When an N atom (in C6H19HfN3; bonded to 2 C and Hf) of reacted Hf(NMe2)4 (split into C6H19HfN3 (with H from the slab, on Hf and O) and C2H7N (with H from the slab, with no bond to the surface)) on HfO<sub>2</sub>(-111) (monoclinic, hydroxylated, 2.3 terminal OH + 2.3 bridging OH + 2.3 H<sub>2</sub>O per nm²) (surface concentration Γ = 0.76 nm⁻²) is calculated with r2SCAN+rVV10 (remark: other products may be lower), the N-C bond distance is 1.45 Å, the N-Hf bond distance is 2.06 Å and the vertical position with respect to the top non-H surface atom prior to adsorption is 1.6 Å.